Simulation summary

aqueous-phase Si–N bond scission in the SiCN cluster model Si(CH$_{3}$)(NH$_{2}$)$_{2}$-NHSiH$_{3}$ by HF in the presence of HCl, 3 additional explicit water molecules, 1 M preassociated etchant, associative pathway by ωB97M-V/SMD//B3LYP-D4 (remark: this method missed its lab check; probably overstates the barrier, as another protonated group would leave first; ωB97M-V's Si-N barriers are far below those from measured etch rates) → Gibbs free energy barrier at 25 °C (largest rise from the reactants or any preceding minimum) 57.9 kJ mol⁻¹, base-10 logarithm of the per-bond Eyring rate in s⁻¹ at 25 °C and a pre-associated etchant concentration of 1 mol L⁻¹ 2.6
aqueous cleavage of the Si-O bond of Si(OH)2-O in the ring Si(OH)2O(SiH2O)3 (a cluster model of SiO2) by HF2⁻ with NH4⁺, 3 additional explicit water molecules, 1 M preassociated etchant, alternative associative pathway, not the lowest path found by PBE0-D3(BJ)/SMD//B3LYP-D4 (remark: this method missed its lab check) → Gibbs free energy barrier at 25 °C (largest rise from the reactants or any preceding minimum) 51.9 kJ mol⁻¹
aqueous OH⁻ etching of the Si–Si bond in Si(OH)$_{3}$-SiH$_{2}$BH$_{3}$⁻, a cluster model of B-doped Si, associative pathway, 3 additional explicit waters, etchant concentration 1 mol/L by DLPNO-CCSD(T)/CBS//B3LYP-D4 plus ωB97M-V/SMD solvation (remark: this method missed its lab check; continuum solvation is poor at so high a charge) → Gibbs free energy barrier at 25 °C (largest rise from the reactants or any preceding minimum) 83.9 kJ mol⁻¹, log10 k (Eyring, per bond, k in s⁻¹, 25 °C, 1 M etchant) -1.9
wet-etch scission of the Si-N bond in the silicon-rich nitride cluster Si(SiH$_{3}$)$_{2}$(NH$_{2}$)-NHSiH$_{3}$ by H$_{3}$PO$_{4}$, associative pathway, 3 additional explicit waters, etchant concentration 1 mol/L by r2SCAN-D4/SMD//B3LYP-D4 (remark: this method missed its lab check; rough, as its top isn't a saddle; ωB97M-V's Si-N barriers are far below those from measured etch rates) → Gibbs free energy barrier at 25 °C (largest rise from the reactants or any preceding minimum) 21.2 kJ mol⁻¹, log10 k (Eyring, per bond, k in s⁻¹, 25 °C, 1 M etchant) 9.1
aqueous SiH$_{2}$(GeH$_{3}$)-GeH$_{3}$ + HF reaction (Si–Ge cleavage, SiGe cluster model), no added explicit waters, c(etchant) = 1 mol dm⁻³, adduct-free direct pathway by LC-ωPBE-D3(BJ)/SMD//B3LYP-D4 (remark: this method missed its lab check; ωB97M-V's barriers for Ge and SiGe are far above those from measured etch rates) → Gibbs free energy barrier at 25 °C (largest rise from the reactants or any preceding minimum) 190.0 kJ mol⁻¹, log10 k (Eyring, per bond, k in s⁻¹, 25 °C, 1 M etchant) -20.5
Ga–Sb oxidation by Br$_{2}$(aq) in GaSb modeled as the GaCl$_{2}$(H$_{2}$O)-SbH$_{2}$ cluster, 3 extra explicit H2O, [etchant] = 1 M, multistep oxidation pathway by PBE0-D3(BJ)/SMD//B3LYP-D4 (remark: this method missed its lab check; a deeper minimum may come first, from which it would be higher; rough, as its top isn't a saddle; the metal has fewer neighbors than in many solids, so may react far more easily than its film; the metal may hold too few waters; ωB97M-V's barriers on metals are below measured ones) → Gibbs free energy barrier at 25 °C (largest rise from the reactants or any preceding minimum) 13.9 kJ mol⁻¹, log10 k (Eyring, per bond, k in s⁻¹, 25 °C, 1 M etchant) 10.4
Si–Ge oxidation by H$_{2}$O$_{2}$(aq) in SiGe modeled as the Si(OH)$_{3}$-Ge(SiH$_{3}$)$_{3}$ cluster, 3 extra explicit H2O, [etchant] = 1 M, multistep oxidation pathway by ωB97M-V/SMD//B3LYP-D4 (remark: this method missed its lab check; ωB97M-V's barriers for Ge and SiGe are far above those from measured etch rates) → Gibbs free energy barrier at 25 °C (largest rise from the reactants or any preceding minimum) 86.1 kJ mol⁻¹, log10 k (Eyring, per bond, k in s⁻¹, 25 °C, 1 M etchant) -2.3, log_10 of the per-bond second-order Eyring rate constant (M⁻¹ s⁻¹) at 25 °C in the dilute limit -2.3
hydrolysis of the Sn–O bond in the SnO$_{2}$ cluster model SnF$_{3}$-OSn(OH)$_{3}$ by H2O in aqueous solution, hydrolysis in pure water, 3 additional explicit water molecules by PBE0-D3(BJ)/SMD//B3LYP-D4 (remark: this method missed its lab check; the metal has fewer neighbors than in many solids, so may react far more easily than its film; the metal may hold too few waters; ωB97M-V's barriers on metals are below measured ones; forms with a further bridge, which can be much lower, were left out) → Gibbs free energy barrier at 25 °C (largest rise from the reactants or any preceding minimum) 63.1 kJ mol⁻¹, decadic logarithm of the Eyring–Polanyi rate per bond in s⁻¹ at 25 °C in neat water 1.7
aqueous AlF$_{2}$(H$_{2}$O)-NHAl(OH)$_{2}$(H$_{2}$O) + OH⁻ reaction (Al–N cleavage, AlN cluster model), microsolvated by 3 additional H2O, c(etchant) = 1 mol/L, bond hydrolysis by ωB97M-V/SMD//B3LYP-D4 (remark: this method missed its lab check; the metal has fewer neighbors than in many solids, so may react far more easily than its film; the metal may hold too few waters; ωB97M-V's barriers on metals are below measured ones; forms with a further bridge, which can be much lower, were left out) → Gibbs free energy barrier at 25 °C (largest rise from the reactants or any preceding minimum) 39.6 kJ mol⁻¹, log10 k (Eyring, per bond, k in s⁻¹, 25 °C, 1 M etchant) 5.9
the aqueous cleavage of the Si-O bond of Si(GeH3)3-OH (a cluster model of SiGe) by water (helped by H3PO4), 3 further explicit waters, etchant at 1 mol/L, an alternative to the lowest path found, direct path with no adduct by ωB97M-V/C-PCM//B3LYP-D4 (remark: this method missed its lab check) → Gibbs free energy barrier at 25 °C (largest rise from the reactants or any preceding minimum) 99.0 kJ mol⁻¹
aqueous cleavage of the Ge-H bond of Ge(GeH3)3-H (a cluster model of germanium) by HF with H3O⁺, direct mechanism with no adduct intermediate, 3 additional explicit waters, preformed etchant complex at 1 mol/L by LC-ωPBE-D3(BJ)/SMD//B3LYP-D4 (remark: this method missed its lab check; ωB97M-V's barriers for Ge and SiGe are far above those from measured etch rates) → Gibbs free energy barrier at 25 °C (largest rise from the reactants or any preceding minimum) 136.2 kJ mol⁻¹, base-10 logarithm of the per-bond Eyring rate in s⁻¹ at 25 °C and a pre-associated etchant concentration of 1 mol L⁻¹ -11.1
the aqueous cleavage of the Si-O bond of Si(OSiH3)F2-OSiH3 (a cluster model of SiO2) by HF2⁻, 4 further explicit waters, etchant at 1 mol/L, associative path by r2SCAN-D4/SMD//B3LYP-D4 (remark: this method missed its lab check; rough, as its top isn't a saddle) → Gibbs free energy barrier at 25 °C (largest rise from the reactants or any preceding minimum) 21.6 kJ mol⁻¹, log10 k (Eyring, per bond, k in s⁻¹, 25 °C, 1 M etchant) 9.0
the aqueous cleavage of the Si-C bond of Si(OH)2F-CH2SiH3 (a cluster model of SiC or SiCO) by water (helped by ethylenediamine), 3 further explicit waters, etchant at 1 mol/L, an alternative to the lowest path found, associative path by r2SCAN-D4/SMD//B3LYP-D4 (remark: this method missed its lab check) → Gibbs free energy barrier at 25 °C (largest rise from the reactants or any preceding minimum) 115.4 kJ mol⁻¹
silicon nitride wet-etch step in which water, aided by H$_{3}$PO$_{4}$, cleaves the Si–N bond of SiF$_{2}$-NH in the ring cluster model SiF$_{2}$NH(SiH$_{2}$NH)$_{2}$ in aqueous solution, associative pathway, 3 additional explicit waters, etchant concentration 1 mol/L by LC-ωPBE-D3(BJ)/SMD//B3LYP-D4 (remark: this method missed its lab check; ωB97M-V's Si-N barriers are far below those from measured etch rates) → Gibbs free energy barrier at 25 °C (largest rise from the reactants or any preceding minimum) 80.2 kJ mol⁻¹, log10 k (Eyring, per bond, k in s⁻¹, 25 °C, 1 M etchant) -1.3
the aqueous cleavage of the Al-N bond of AlCl2(H2O)-NHAl(OH)2(H2O) (a cluster model of AlN) by H2O2 (keeping its O-O bond), 3 further explicit waters, etchant at 1 mol/L, an alternative to the lowest path found, a path on which the metal first binds the new group by LC-ωPBE-D3(BJ)/SMD//B3LYP-D4 (remark: this method missed its lab check; the metal has fewer neighbors than in many solids, so may react far more easily than its film; the metal may hold too few waters; ωB97M-V's barriers on metals are below measured ones; forms with a further bridge, which can be much lower, were left out) → Gibbs free energy barrier at 25 °C (largest rise from the reactants or any preceding minimum) 84.4 kJ mol⁻¹
the aqueous cleavage of the Al-O bond of Al(OH)2(H2O)-OAl(OH)2(H2O) (a cluster model of Al2O3) by H2PO4⁻, 3 further explicit waters, etchant at 1 mol/L, an alternative to the lowest path found, a path on which the metal first binds the new group by ωB97M-V/SMD//B3LYP-D4 (remark: this method missed its lab check; the metal has fewer neighbors than in many solids, so may react far more easily than its film; the metal may hold too few waters; ωB97M-V's barriers on metals are below measured ones; forms with a further bridge, which can be much lower, were left out) → Gibbs free energy barrier at 25 °C (largest rise from the reactants or any preceding minimum) 33.6 kJ mol⁻¹